First-principles data

InSb3Se2Te4 [Pm] was studied in PET-OMat-S+D3(BJ) (machine-learned potential), where its formation energy from the elements equals -0.22 eV atom⁻¹.

Within DFT-r2SCAN, MgZn2Cd3O6 [Cm] (remark: doubtful: it includes the strain energy of another functional's geometry) is found to have a formation energy from the elements of -1.60 eV atom⁻¹.

Within r²SCAN+D3(BJ), Be2Zn2Se3Te [Pmm2] is found to have a formation energy from the elements of -0.74 eV atom⁻¹.

Within r²SCAN+D3(BJ), K6Si2O7 [P2_1/c] (remark: doubtful: it includes the strain energy of another functional's geometry) is found to have a formation energy from the elements of -2.42 eV atom⁻¹.

Rb2B2SeS5 [P21] was studied in DFT (LDA), where its formation energy from the elements equals -0.84 eV atom⁻¹.

Sc3Ga5BAl3N12 [P31m] was studied in DFT-r2SCAN, where its formation energy from the elements equals -1.11 eV atom⁻¹.

InGaAlN3 [P3m1] was studied in PET-OMAD-S (machine-learned potential), where its formation energy from the elements equals -0.62 eV atom⁻¹.

In experiments on Na3P (P63/mmc), the formation enthalpy is -32 kcal/mol (Na3As type). Within MACE-MPA-0 (machine-learned potential), hexagonal Na3P [P6_3/mmc] is found to have a formation energy from the elements of -0.35 eV atom⁻¹.

GeSi5N8 [Pm] was studied in DFT-PBE, where its formation energy from the elements equals -0.90 eV atom⁻¹.

half-Heusler LuAuSn was studied in DFT-PBE, where its formation energy from the elements equals -0.79 eV atom⁻¹.

Experimentally, VB (Cmcm) has a formation enthalpy of -138.49 kJ/mol (298 K). CrB-type VB was studied in DFT-PBEsol (remark: doubtful: it includes the strain energy of another functional's geometry), where its formation energy from the elements equals -0.89 eV atom⁻¹.

Within DFT-PBE, CsAlSO [Imma] is found to have a formation energy from the elements of -1.87 eV atom⁻¹.

Within PET-MAD-S 1.6 (machine-learned potential), Ga2AlNP2 [Imm2] is found to have a formation energy from the elements of -0.54 eV atom⁻¹.

In2AlNP2 [P3m1] was studied in MACE-MPA-0 (machine-learned potential), where its formation energy from the elements equals -0.17 eV atom⁻¹.

Within DFT-PBE, AgFeAs [P4/nmm] (remark: doubtful: it includes the strain energy of another functional's geometry) is found to have a formation energy from the elements of 0.01 eV atom⁻¹.

A sheet of InGaSe2 [P63mc] (1 layer) was studied in DFT (LDA) (remark: doubtful: it includes the strain energy of another functional's geometry), where its formation energy from the elements equals -0.47 eV atom⁻¹.